## vacuum-separated HfO<sub>2</sub> (010) slab containing 6 cation planes and constructed from the nonpolar orthorhombic structure (space group Pbcn), hkl in the 4.9 × 5.7 × 5.2 Å cell setting, 1 H<sub>2</sub>O/25 Å² adsorbed on each face
r²SCAN+rVV10 results
remark: not checked against measurements; it may have no barrier to the lower form; sensitive to the arrangement of H; only metastable; the k-mesh can miss a band edge
χ (bulk CBM, two-surface average): 1.88 eV

## polar o-phase (Pca21) ZrO<sub>2</sub> (101) film with 7 layers of metal ions and vacuum on both sides, polar axis along c, clean surfaces
r²SCAN+rVV10 results
remark: not checked against measurements; it may have no barrier to the lower form; only metastable; the k-mesh can miss a band edge
electron affinity of the P+ face measured from the bulk E<sub>C</sub>: 1.19 eV

## free-standing Hf<sub>0.5</sub>Zr<sub>0.5</sub>O<sub>2</sub> slab (parent phase: tetragonal P42/nmc, orientation: (001), cation layers: 8), Miller indices referred to a 3.6 × 3.6 × 5.2 Å cell, alternating Hf and Zr planes, 2 O each replaced by 2 F per surface per 26 Å² cell
r²SCAN+rVV10 results
remark: not checked against measurements; it may have no barrier to the lower form; only metastable; the k-mesh can miss a band edge
EA (bulk band edge, higher-vacuum-level surface): 3.99 eV
EA (bulk band edge, lower-vacuum-level surface): 3.95 eV

## c-CeO<sub>2</sub>(111) (fluorite, Fm-3m, free-standing slab, 5 cation layers), with 5 adsorbed HF per face in a 51 Å² surface unit cell
one-shot HSE06 on r²SCAN+rVV10 orbitals and geometries results
remark: not checked against measurements; some molecules are loosely bound and turn easily; sensitive to the arrangement of H; one-shot gaps come out too wide in this compound; the k-mesh can miss a band edge
χ (bulk CBM, two-surface average): 4.14 eV

## 4-cation-layer rutile (P42/mnm) SnO<sub>2</sub>(110) slab in vacuum, 2×1 cell, 1 × (3 O replaced by 2 N) on each face per 43 Å² cell
one-shot HSE06 on r²SCAN+rVV10 orbitals and geometries results
remark: not checked against measurements; the k-mesh can miss a band edge
χ (bulk CBM, two-surface average): 5.79 eV

## 6-cation-layer unsupported (101) slab of anatase TiO<sub>2</sub> (space group I41/amd), bare 2×1 supercell of 39 Å² with 1 Ba substituting for Ti and 1 O vacancy, dopants in cation layer 2 from the surface
one-shot HSE06 on r²SCAN+rVV10 orbitals and geometries results
remark: not checked against measurements; one-shot gaps come out too wide in this compound; the k-mesh can miss a band edge
electron affinity (E<sub>vac</sub> − E<sub>C</sub>), near-dopant face: 4.47 eV
depth of the conduction band minimum below the vacuum level of the far face: 4.19 eV
calculated E<sub>g</sub> (counting any surface states): 4.2 eV